| Compound | Space group | Method | Remark | Maximum zone-center phonon frequency (no LO-TO splitting) [1/cm] |
|---|---|---|---|---|
| In$_4$Au$_2$Pd | R-3m | PBEsol | without LO-TO splitting | 183 |
| Zn$_5$OTe$_4$ | I-4 | SevenNet-0 (machine-learned potential) | without LO-TO splitting | 282 |